Relaxed structures from a DFT study of the reaction SiCl4(g) → SiCl3* + Cl* (dissociative adsorption; SiCl3 goes to the Ge rest atom and Cl to the Ge adatom) at an adatom and the nearest rest atom (bare Ge and bare Ge) on clean Ge(111)-2×2 with adatoms

They can include metastable forms and reference structures, such as a clean host or a free molecule. Learned potentials proposed many of the starting structures, and made any amorphous part.

A slab (Cl4Ge99H12Si), relaxed in r2SCAN+rVV10 with the first 36 atoms held:
116
Lattice="13.8573 0 0 6.9286 12.0007 0 0 0 32.5" pbc="T T F"
H 0 0 6
H 6.929 0 6
H 3.464 2 6
H 10.393 2 6
H 6.929 4 6
H 13.857 4 6
H 3.464 6 6
H 10.393 6 6
H 6.929 8.001 6
H 13.857 8.001 6
H 10.393 10.001 6
H 17.322 10.001 6
Ge 0 0 7.54
Ge 6.929 0 7.54
Ge 3.464 2 7.54
Ge 10.393 2 7.54
Ge 6.929 4 7.54
Ge 13.857 4 7.54
Ge 3.464 6 7.54
Ge 10.393 6 7.54
Ge 6.929 8.001 7.54
Ge 13.857 8.001 7.54
Ge 10.393 10.001 7.54
Ge 17.322 10.001 7.54
Ge 2.309 0 8.357
Ge 9.238 0 8.357
Ge 5.774 2 8.357
Ge 12.703 2 8.357
Ge 2.309 4 8.357
Ge 9.238 4 8.357
Ge 5.774 6 8.357
Ge 12.703 6 8.357
Ge 9.238 8.001 8.357
Ge 16.167 8.001 8.357
Ge 5.774 10.001 8.357
Ge 12.703 10.001 8.357
Ge 2.306 0.008 10.807
Ge 5.775 2 10.759
Ge 12.711 2.001 10.808
Ge 2.306 3.993 10.808
Ge 9.234 4.008 10.808
Ge 5.783 6.001 10.808
Ge 12.703 6 10.759
Ge 9.234 7.993 10.808
Ge 16.163 8.008 10.807
Ge 5.775 10 10.76
Ge 12.711 10.001 10.808
Ge 16.163 11.994 10.807
Ge 4.631 0.019 11.596
Ge 8.062 2 11.597
Ge 4.632 3.98 11.596
Ge 11.56 4.019 11.597
Ge 14.99 6 11.596
Ge 4.632 8.02 11.596
Ge 11.56 7.979 11.596
Ge 8.062 10 11.596
Ge 18.489 11.98 11.595
Ge 1.156 2 11.669
Ge 8.084 6 11.671
Ge 15.013 10.001 11.669
Ge 4.66 0.073 14.047
Ge 7.997 2.001 14.046
Ge 4.662 3.926 14.046
Ge 11.589 4.073 14.048
Ge 14.927 6.001 14.046
Ge 11.591 7.926 14.046
Ge 4.661 8.074 14.047
Ge 7.998 10.002 14.045
Ge 18.52 11.926 14.045
Ge 1.155 2.002 14.144
Ge 8.084 6.002 14.147
Ge 15.012 10.002 14.144
Ge 10.393 1.996 14.476
Ge 3.465 5.998 14.477
Ge 10.392 9.997 14.477
Ge 0.005 0.007 15.001
Ge 3.457 1.999 15.001
Ge 6.933 4.006 15.003
Ge 13.861 3.994 15.001
Ge 10.387 6 15.003
Ge 6.932 7.996 15.002
Ge 13.863 8.008 15.001
Ge 17.315 10 15.001
Ge 13.86 11.994 15.001
Ge 10.391 2.022 16.867
Ge 17.314 6.019 16.868
Ge 10.392 10.024 16.868
Ge 6.845 0.151 17.502
Ge 3.63 2.011 17.502
Ge 6.841 3.863 17.503
Ge 13.774 4.151 17.503
Ge 10.56 6.012 17.504
Ge 13.771 7.865 17.502
Ge 6.845 8.153 17.502
Ge 17.487 10.013 17.501
Ge 20.697 11.865 17.501
Ge 9.292 0.102 18.025
Ge 12.595 2.008 18.03
Ge 9.288 3.922 18.026
Ge 16.221 4.101 18.027
Ge 5.668 6.007 18.02
Ge 16.217 7.921 18.034
Ge 9.291 8.102 18.019
Ge 12.596 10.007 18.03
Ge 9.287 11.921 18.034
Ge 5.772 2.002 18.756
Ge 12.706 6.007 18.756
Ge 19.629 10.009 18.755
Ge 10.387 2.011 19.461
Ge 3.474 6.006 19.461
Ge 10.387 9.999 19.461
Cl 7.111 4.356 21.407
Cl 9.972 6.007 21.401
Cl 7.112 7.659 21.412
Si 8.067 6.006 22.087
Cl 8.072 6.003 24.109

A slab (Cl4Ge99H12Si), relaxed in r2SCAN+rVV10 with the first 36 atoms held:
116
Lattice="13.8573 0 0 6.9286 12.0007 0 0 0 32.5" pbc="T T F"
H 0 0 6
H 6.929 0 6
H 3.464 2 6
H 10.393 2 6
H 6.929 4 6
H 13.857 4 6
H 3.464 6 6
H 10.393 6 6
H 6.929 8.001 6
H 13.857 8.001 6
H 10.393 10.001 6
H 17.322 10.001 6
Ge 0 0 7.54
Ge 6.929 0 7.54
Ge 3.464 2 7.54
Ge 10.393 2 7.54
Ge 6.929 4 7.54
Ge 13.857 4 7.54
Ge 3.464 6 7.54
Ge 10.393 6 7.54
Ge 6.929 8.001 7.54
Ge 13.857 8.001 7.54
Ge 10.393 10.001 7.54
Ge 17.322 10.001 7.54
Ge 2.309 0 8.357
Ge 9.238 0 8.357
Ge 5.774 2 8.357
Ge 12.703 2 8.357
Ge 2.309 4 8.357
Ge 9.238 4 8.357
Ge 5.774 6 8.357
Ge 12.703 6 8.357
Ge 9.238 8.001 8.357
Ge 16.167 8.001 8.357
Ge 5.774 10.001 8.357
Ge 12.703 10.001 8.357
Ge 2.305 0.008 10.808
Ge 5.774 1.999 10.76
Ge 12.711 2.001 10.808
Ge 2.305 3.993 10.808
Ge 9.234 4.008 10.808
Ge 5.782 6 10.808
Ge 12.702 6 10.759
Ge 9.233 7.992 10.808
Ge 16.163 8.008 10.807
Ge 5.775 10 10.759
Ge 12.711 10.001 10.808
Ge 16.162 11.993 10.808
Ge 4.631 0.019 11.598
Ge 8.06 1.999 11.597
Ge 4.631 3.979 11.596
Ge 11.56 4.02 11.596
Ge 14.989 6 11.595
Ge 4.631 8.02 11.596
Ge 11.559 7.979 11.596
Ge 8.061 9.999 11.596
Ge 18.489 11.979 11.594
Ge 1.155 1.999 11.67
Ge 8.083 5.999 11.67
Ge 15.012 10 11.67
Ge 4.659 0.072 14.049
Ge 7.997 2.001 14.046
Ge 4.661 3.926 14.046
Ge 11.589 4.073 14.047
Ge 14.925 6.001 14.044
Ge 11.589 7.925 14.047
Ge 18.517 8.074 14.046
Ge 7.997 10 14.046
Ge 18.52 11.925 14.043
Ge 1.154 2.001 14.146
Ge 8.082 6 14.147
Ge 15.011 10.001 14.146
Ge 10.393 1.995 14.472
Ge 3.463 5.998 14.472
Ge 10.391 9.997 14.48
Ge 0.004 0.006 15.002
Ge 3.457 1.999 15.003
Ge 6.931 4.005 15.005
Ge 13.861 3.995 15.002
Ge 10.385 5.999 15.004
Ge 6.931 7.994 15.002
Ge 13.861 8.006 15.002
Ge 17.315 10.001 15.001
Ge 13.86 11.994 15.002
Ge 10.393 2.019 16.861
Ge 17.309 6.019 16.861
Ge 10.39 10.02 16.871
Ge 6.845 0.154 17.504
Ge 3.633 2.012 17.505
Ge 6.84 3.862 17.506
Ge 13.774 4.153 17.504
Ge 10.559 6.009 17.506
Ge 13.765 7.862 17.504
Ge 6.842 8.15 17.503
Ge 17.489 10.014 17.502
Ge 20.697 11.859 17.503
Ge 9.293 0.104 18.025
Ge 12.6 2.006 18.02
Ge 9.29 3.916 18.026
Ge 16.222 4.102 18.028
Ge 5.661 6.006 18.019
Ge 16.213 7.925 18.024
Ge 9.289 8.098 18.027
Ge 12.596 10.007 18.029
Ge 9.287 11.922 18.033
Ge 5.774 2.003 18.764
Ge 12.7 6.005 18.763
Ge 19.63 10.003 18.762
Ge 10.396 2.012 19.453
Ge 17.326 6.015 19.453
Ge 10.39 10.004 19.463
Cl 7.938 5.777 21.034
Cl 8.072 2.683 22.21
Cl 5.203 4.307 22.192
Si 7.204 4.497 22.422
Cl 7.604 5.221 24.266

A slab (Cl4Ge99H12Si), relaxed in r2SCAN+rVV10 with the first 36 atoms held:
116
Lattice="13.8573 0 0 6.9286 12.0007 0 0 0 32.5" pbc="T T F"
H 0 0 6
H 6.929 0 6
H 3.464 2 6
H 10.393 2 6
H 6.929 4 6
H 13.857 4 6
H 3.464 6 6
H 10.393 6 6
H 6.929 8.001 6
H 13.857 8.001 6
H 10.393 10.001 6
H 17.322 10.001 6
Ge 0 0 7.54
Ge 6.929 0 7.54
Ge 3.464 2 7.54
Ge 10.393 2 7.54
Ge 6.929 4 7.54
Ge 13.857 4 7.54
Ge 3.464 6 7.54
Ge 10.393 6 7.54
Ge 6.929 8.001 7.54
Ge 13.857 8.001 7.54
Ge 10.393 10.001 7.54
Ge 17.322 10.001 7.54
Ge 2.309 0 8.357
Ge 9.238 0 8.357
Ge 5.774 2 8.357
Ge 12.703 2 8.357
Ge 2.309 4 8.357
Ge 9.238 4 8.357
Ge 5.774 6 8.357
Ge 12.703 6 8.357
Ge 9.238 8.001 8.357
Ge 16.167 8.001 8.357
Ge 5.774 10.001 8.357
Ge 12.703 10.001 8.357
Ge 2.304 0.007 10.807
Ge 5.773 1.999 10.76
Ge 12.71 1.998 10.807
Ge 2.304 3.992 10.807
Ge 9.233 4.006 10.807
Ge 5.781 5.999 10.807
Ge 12.702 5.998 10.76
Ge 9.233 7.991 10.807
Ge 16.161 8.007 10.808
Ge 5.772 9.999 10.76
Ge 12.711 9.999 10.808
Ge 16.161 11.991 10.808
Ge 4.629 0.017 11.595
Ge 8.06 1.998 11.596
Ge 4.63 3.978 11.596
Ge 11.558 4.017 11.596
Ge 14.988 5.998 11.596
Ge 4.629 8.018 11.597
Ge 11.559 7.978 11.595
Ge 8.06 9.998 11.595
Ge 18.487 11.978 11.596
Ge 1.154 1.998 11.668
Ge 8.083 5.998 11.668
Ge 15.011 9.998 11.671
Ge 4.659 0.073 14.046
Ge 7.997 1.999 14.046
Ge 4.661 3.924 14.046
Ge 11.588 4.073 14.047
Ge 14.926 6 14.047
Ge 11.59 7.924 14.046
Ge 18.516 8.073 14.048
Ge 7.997 10 14.046
Ge 18.517 11.924 14.047
Ge 15.01 2 14.142
Ge 8.082 6 14.142
Ge 15.011 10 14.146
Ge 10.393 1.996 14.475
Ge 3.464 5.997 14.476
Ge 10.393 9.997 14.474
Ge 0.003 0.006 15
Ge 3.455 1.998 15
Ge 6.932 4.006 15
Ge 13.86 3.992 15.001
Ge 10.384 5.998 15.001
Ge 6.932 7.992 14.999
Ge 13.86 8.005 15.002
Ge 17.313 9.999 15.006
Ge 13.859 11.993 15.001
Ge 10.384 2.014 16.867
Ge 17.315 6.017 16.867
Ge 10.385 10.017 16.865
Ge 6.841 0.15 17.503
Ge 3.627 2.01 17.501
Ge 6.839 3.863 17.501
Ge 13.772 4.147 17.503
Ge 10.557 6.008 17.502
Ge 13.768 7.86 17.503
Ge 6.844 8.148 17.5
Ge 17.489 10.01 17.509
Ge 20.697 11.862 17.501
Ge 9.288 0.097 18.026
Ge 12.591 2.003 18.027
Ge 9.285 3.916 18.032
Ge 16.218 4.1 18.028
Ge 5.664 6.005 18.028
Ge 16.215 7.92 18.028
Ge 9.291 8.099 18.026
Ge 12.594 10.005 18.023
Ge 9.287 11.918 18.032
Ge 5.769 2.008 18.754
Ge 12.699 5.999 18.755
Ge 5.782 10.002 18.753
Ge 10.385 1.997 19.46
Ge 17.315 6.011 19.462
Ge 10.399 10.003 19.458
Cl 14.103 8.35 21.368
Cl 16.96 10.009 21.45
Cl 14.095 11.654 21.382
Si 15.036 10.002 22.079
Cl 14.982 9.993 24.1
